Computed values

crystal; case; theory; remark; result
[WO4]²⁻(aq) + C3H6O3(aq) ⇌ [WO3(C3H4O3)]²⁻(aq) + H2O; ligand, in any protonation state: L-lactate; r²SCAN-D4/SMD//B3LYP-D4 with no outer waters; not checked against measurements, and ωB97M-V/SMD's mean absolute error on binding constants is 9.3 log units; log10 of the equilibrium constant at 25 °C 7.6
Zr(OH)4(H2O)2 + C6H5NO2 = Zr(C6H4NO2)(OH)3(H2O) + 2 H2O (aqueous); ligand, in any protonation state: picolinate; ωB97M-V/C-PCM//B3LYP-D4 with no outer waters; not checked against measurements, and ωB97M-V/SMD's mean absolute error on binding constants is 9.3 log units; log10 of the equilibrium constant at 25 °C 11.5
Pt(OH)4(H2O)2 + C2H2O4 = Pt(C2O4)(OH)2(H2O)2 + 2 H2O (aqueous); ligand, in any protonation state: oxalate; ωB97M-V/SMD//B3LYP-D4 with 12 explicit outer waters; not checked against measurements, and ωB97M-V/SMD's mean absolute error on binding constants is 2.5 log units; "log10 of the equilibrium constant at 25 °C 7.2; standard Gibbs energy of reaction at 25 °C -41.3 kJ/mol"
the aqueous equilibrium [WO(OH)3(H2O)2] + C2H4O2 ⇌ [WO(C2H3O2)(OH)2(H2O)2] + H2O; ligand, in any protonation state: acetate; ωB97M-V/C-PCM//B3LYP-D4 with no outer waters; not checked against measurements, and ωB97M-V/SMD's mean absolute error on binding constants is 9.3 log units; log10 of the equilibrium constant at 25 °C 3.1